monoclinic ZrO$_2$, defect pair of an oxygen monovacancy and a substitutional tantalum impurity at the zirconium site, net charge -3, at the O lattice position having 3 Zr atoms 2.05 to 2.16 Å away
functional: r²SCAN
remark: such values missed their lab check, which had only other elements
Zr 3d initial-state CLS (binding-energy scale, perfect-crystal reference) of one atom at a distance of 2.2 Å from the defect centre: -2.00 eV
Zr 3d initial-state CLS (binding-energy scale, perfect-crystal reference) of one atom at a distance of 2.3 Å from the defect centre: -1.44 eV
Zr 3d initial-state CLS (binding-energy scale, perfect-crystal reference) of one atom at a distance of 3.3 Å from the defect centre: -0.89 eV
Zr 3d initial-state CLS (binding-energy scale, perfect-crystal reference) of one atom at a distance of 3.9 Å from the defect centre: -0.68 eV
Zr 3d initial-state CLS (binding-energy scale, perfect-crystal reference) of one atom at a distance of 4.9 Å from the defect centre: -0.58 eV